Simulation summary

W₃O₅ (P2₁/c, monoclinic) / r2SCAN / formation energy from the elements: -1.87 eV atom⁻¹
ordered Ag₂Hf₀.₅Ti₀.₅O₃ (P1, triclinic), spin-restricted / r2SCAN / ρ: 7.45 g/cc / cohesive energy per atom: 5.08 eV atom⁻¹
KAl₂₃O₃₄ (Cm, monoclinic) / HSE06 / formation energy from the elements: -3.04 eV atom⁻¹
FeAlRh₂O₆ (Pmma, orthorhombic) / r2SCAN+U / average volume per atom: 10.2 A^3/atom
vanadium dioxide (VO₂) (Pbcn, orthorhombic) / r2SCAN+U / ρ: 4.70 g/cc / formation energy ΔE_cp relative to the most competing phases: 10 meV/atom / density of states at the Fermi level: 0.04 per eV per atom [lab value: VO2 (P21/c): density = 4.654 g/cm³]
Ga₂HfTe₅ (P2₁/m, monoclinic), spin-restricted / r2SCAN+rVV10 / formation energy from the elements: -0.58 eV atom⁻¹
Mn₃As (P4/nmm, tetragonal) / r2SCAN+rVV10 / average volume per atom: 15.1 A^3/atom
La₃V₄O₁₂ (I4/mmm, tetragonal) / r2SCAN / maximum local magnetic moment: 0.89 μB / μ_0M: 0.00 T / magnitude of the spin polarisation P at the Fermi energy: 0.00 % / ferromagnetic stabilization energy relative to the lowest competing magnetic order: -39 meV per magnetic atom
V₄O₅ (I4/m, tetragonal) / r2SCAN / rigidity modulus: 100 GPa / elastic modulus (E): 255 GPa
Ru₃Rh (I4/mmm, tetragonal) / r2SCAN / average volume per atom: 13.6 A^3/atom
K₂Cu₃O₄ (C2/m, monoclinic) / r2SCAN+U / average volume per atom: 12.6 A^3/atom
CuSn₃As₅ (P2₁/m, monoclinic) / r2SCAN+rVV10 / average volume per atom: 26.8 A^3/atom
La₂SnO₅ (Pna2₁, orthorhombic) / r2SCAN+rVV10 / magnetization M: 0.00 μB/atom
Sn₂Ge₂Sb₅ (P3̄m1, trigonal), spin-restricted / r2SCAN+rVV10 / ρ: 6.50 g/cc / cohesive energy per atom: 3.20 eV atom⁻¹ / density of states at the Fermi level: 0.281 per eV per atom
Cu₅O₄ (C2/m, monoclinic) / r2SCAN+U / incompressibility: 128 GPa
MnIrGa (101̄2) surface (P6₃/mmc, hexagonal) / r2SCAN / work function φ: 4.63 eV